First-principles data

DFT-r2SCAN run on intermetallic TiCo7 in P-6m2 (remark: doubtful) finished: formation energy per atom = 0.0 eV atom⁻¹
DFT (LDA) run on intermetallic Fe7Pt2Co5 in P4/mmm (remark: doubtful: it includes the strain energy of another functional's geometry) finished: formation energy per atom = 0.0 eV atom⁻¹